compound	space group	system	method	remark	result
Ru	P6_3/mmc	Ga substitutional	LAK + defect scattering theory	-	residual resistivity in the dilute limit (averaged over directions) 7.18 μΩ cm per at.%
gas-phase dissociative electron attachment e⁻ + InMeF → InF + CH3⁻	-	-	B2GP-PLYP-D3(BJ)//ωB97X-D3(BJ)	not checked against measurements	thermochemical threshold energy at 0 K 0.46 eV